Calculated properties

Crystal & System & Method & Remark & Result \\
\hline
a free-standing (101) film of 8 cation layers cut from non-polar orthorhombic (Pbcn) HfO2 & indexed on a 4.9 × 5.7 × 5.2 Å cell, with 3 H2O taken up on each face per 41 Å² cell & r²SCAN+rVV10 & not checked against measurements & cation layer 1 effective coordination number (layers numbered from the surface, mean of top and bottom) 5.6; cation layer 2 effective coordination number (layers numbered from the surface, mean of top and bottom) 5.9; cation layer 3 effective coordination number (layers numbered from the surface, mean of top and bottom) 5.9; cation layer 4 effective coordination number (layers numbered from the surface, mean of top and bottom) 5.9 \\
freestanding (010)-oriented antipolar Pbca ZrO$_{2}$ thin film with a thickness of 6 cation layers & indexing cell: 10.1 × 5.3 × 5.1 Å, surface substitution: O → 2 F, count on each face: 2 per 51 Å² cell & r²SCAN+rVV10 & not checked against measurements & cation layer 1 effective coordination number (layers numbered from the surface, mean of top and bottom) 6.0; cation layer 2 effective coordination number (layers numbered from the surface, mean of top and bottom) 6.8; cation layer 3 effective coordination number (layers numbered from the surface, mean of top and bottom) 6.8 \\